Simulation summary

the reaction HI* → H* + I* on Ru(0001) precovered with 1.9 (EtCp) per nm², 1.59 nm² cell by harmonic transition-state theory on optB88-vdW//rev-vdW-DF2 (remark: the same calculation in rev-vdW-DF2 missed its lab check on clean surfaces' barriers; any barrier to entering the layer is left out) → base-10 logarithm of the reaction probability per incident gas molecule at 300 °C, if not blocked by the layer 0.0
CH3CH2OH(ads) → CH2CH2OH(ads) + H(ads) on Ir(111) at a CH2CHCH2 precoverage of 2.9 nm⁻², 1.03 nm² of surface per periodic cell by harmonic transition-state theory on RPBE//rev-vdW-DF2 (remark: any barrier to entering the layer is left out) → base-10 logarithm of the reaction probability per incident gas molecule at 300 °C, if not blocked by the layer -21.9
the reaction HCOOH* → CHOH* + O* on Mo(110) precovered with 1.8 CH2CHCHCH2 per nm², 1.12 nm² cell by harmonic transition-state theory on r²SCAN+rVV10//rev-vdW-DF2 (remark: the same calculation in rev-vdW-DF2 missed its lab check on clean surfaces' barriers; the layer has a lower arrangement that the search missed; the barrier may be too high, as the path starts above the reactants' lowest state; any barrier to entering the layer is left out) → base-10 logarithm of the reaction probability per incident gas molecule at 300 °C, if not blocked by the layer 0.0
reaction Rh(C2H4)2(Cp)* → Rh(C2H4)(Cp)* + C2H4* on Rh(111) precovered with 7.6 CO per nm², 1.57 nm² of surface per periodic cell by harmonic transition-state theory on RPBE//rev-vdW-DF2 (remark: any barrier to entering the layer is left out; may be too fast, as any rise to the separated fragments isn't counted) → base-10 logarithm of the reaction probability per incident gas molecule at 300 °C, if not blocked by the layer -32.7
reaction SiH4* → SiH3* + H* on Si-terminated C54-TiSi2(111) precovered with 3.9 (Cp) per nm², 1.82 nm² of surface per periodic cell by harmonic transition-state theory on RPBE//rev-vdW-DF2 (remark: the layer has a lower arrangement that the search missed; the saddle has no imaginary mode on a rigid slab; the barrier may be too low, as DFT didn't follow the whole path) → base-10 logarithm of the reaction probability per incident gas molecule at 300 °C, if not blocked by the layer -19.0